According to PBE0, SnGeO4 (I41md) ((001) plane strained biaxially by -1.5%) has a theoretical smallest direct gap of 3.727 eV. At the MACE-MPA-0 (machine-learned potential) level, Sc2PbZrO6 (R32) shows a volume of 13.2 Å³ per atom. According to PBEsol, Ge2Bi2Te5 (Cm) ((100) biaxial strain, ε∥ = +2%, ε⊥ = 0) has a theoretical smallest direct gap of 0.178 eV. According to optB88-vdW, cubic perovskite magnesium metastannate has a volume of 13.1 Å³ per atom. According to PBE, HfTlAlAs2 (P-4m2) has an energy of formation of -0.20 eV per atom. According to HSE06, a freestanding sheet of WMoS4 has an ionization potential of 6.21 eV. According to LDA, Tl (Fm-3m) (+3% shear strain between [001] and [110]) has a density of states within about 0.2 eV of the Fermi level of 0.516 states/eV per atom, a mean Fermi velocity of 11.94 10⁵ m/s, an energy relative to the unstrained cell of 0.747 meV/atom and a shear stress of 0.196 GPa. At the PBEsol level, SnSi4C5 (R3m) (remark: doubtful: it includes the strain energy of another functional's geometry) shows an energy of formation of 0.08 eV per atom. According to PBE, Tl2Te5 (I4/m) has an energy of formation of -0.03 eV per atom. At the PET-OMAD-S (machine-learned potential) level, Hf2VC3 (C2/m) (-2% uniaxial strain along [010]) shows a volume of 10.9 Å³ per atom. At the PET-OMat-S (machine-learned potential) level, gallium(II) sulfide (F-43m) (remark: doubtful: it includes the strain energy of another functional's geometry) shows an energy relative to the R-3m structure of 434.8 meV/atom. According to r²SCAN, WMo (Cmmm) has a volume of 15.7 Å³ per atom. At the PET-MAD-S 1.6 (machine-learned potential) level, zinc-blende SiGe (F-43m) shows a shear modulus (Hill average) of 47.42 GPa, a Young's modulus (Hill average) of 118.3 GPa and an energy relative to the P-3m1 structure of -13.22 meV/atom. At the PBEsol level, HfMo2TiO8 (P2/m) (uniaxial strain ∥ [001]: +0.5%) shows a density of states within about 0.4 eV of the Fermi level of 0.445 states/eV per atom, a spin polarisation near the Fermi level of 73.29 %, a largest spin moment on one atom of 0.951 μB, an energy relative to the unstrained cell of 0.147 meV/atom and a uniaxial stress, positive in tension of 0.612 GPa. According to r²SCAN, HgCd3S2Se2 (Pmm2) has a volume of 27.3 Å³ per atom. According to HSE06@PBE, a freestanding sheet of In2Ga2SSe3 (+0.75% in-plane biaxial strain) has a theoretical band gap of 2.43 eV. At the PBEsol level, ScTiO3 (R-3c) shows a density of 4.390 g/cm³, a mean distance to the nearest neighbour of 1.998 Å, a lattice constant a of 5.356 Å, a lattice constant c of 12.86 Å and a mean distance from the Ti site to its 6 nearest neighbours of 1.992 Å. At the PBEsol level, Zn5HgS6 (P3m1) shows a hole mass (harmonic mean over directions) of 0.518 m_e. According to WC, cubic lanthanum aluminate (Pm-3m) (uniaxial strain ∥ [110]: +3%) has a mean electron mass of 0.55 electron masses. At the PBEsol level, Hg2MgSTe2 (Imm2) (uniaxial strain ∥ [100]: +1%) shows an energy relative to the unstrained cell of 0.392 meV/atom and a uniaxial stress, positive in tension of 0.399 GPa. According to PET-MAD-S 1.6+D3(BJ) (machine-learned potential), CuSbPCl (P3m1) ((0001) biaxial strain, ε∥ = -2.25%, ε⊥ = 0) has an energy relative to the unstrained cell of 7.416 meV/atom and a mean in-plane stress, positive in tension of -2.655 GPa. According to PET-OMat-S (machine-learned potential), Co2Ag2In3Al3 (Pm) has a shear modulus (Hill average) of 37.73 GPa and a Young's modulus (Hill average) of 98.55 GPa. At the SCAN level, CsLaHf2O6 (P4/mmm) (remark: doubtful: it includes the strain energy of another functional's geometry) shows an energy of formation of -3.58 eV per atom. At the r²SCAN level, Ti2MoRu3Si3 (Amm2) shows a density of 7.554 g/cm³, a mean distance to the nearest neighbour of 2.476 Å, a lattice constant a of 3.591 Å, a lattice constant b of 10.86 Å, a lattice constant c of 6.531 Å and a mean distance from the Ti site to its 11 nearest neighbours of 2.774 Å. According to PBE, Sn2GeSi (Pmm2) (uniaxial strain ∥ [001]: -0.5%) has a longest distance from Ge to its first shell of neighbours of 2.675 Å and a mean transverse strain of 0.149 %. At the PBE level, cadmium metasilicate (C2/m) shows a shortest distance from Cd to its first shell of neighbours of 2.201 Å and a longest distance from Cd to its first shell of neighbours of 2.657 Å. According to GFN1-xTB (tight binding), Ge3Si (P63mc) (+1.5% [0001]/[1-100] shear strain) has a lowest optical phonon at the zone centre (negative if imaginary) of 43.64 cm⁻¹. At the PBE level, TaNb5N6 (Cm) shows a lattice constant a of 12.28 Å, a lattice constant b of 2.981 Å, a lattice constant c of 7.596 Å, a density of 9.419 g/cm³, a mean distance to the nearest neighbour of 2.206 Å and a β of the conventional cell of 112.4 °. At the PBE+D3(BJ) level, VSnS4 (P3m1) (spins alternating (10-10) planes) shows a net moment of 0.00 μB per atom. At the PBEsol level, α-cesium tin bromide shows a theoretical band gap of 0.26 eV. At the PBEsol level, HfTi3Si8 (Amm2) ((100) plane strained biaxially by -1%) shows a theoretical band gap of 0.00 eV. At the LDA level, W8CoPtSi2 (P422) (remark: doubtful: it includes the strain energy of another functional's geometry) shows an energy of formation of -0.11 eV per atom.